* CrGa₂Ti₂ (P4/mbm): r2SCAN formation energy -0.33 eV/atom
* La2MnPd3P4 (P-4m2): SCAN+rVV10 (remark: not the ground state) formation energy -1.07 eV/atom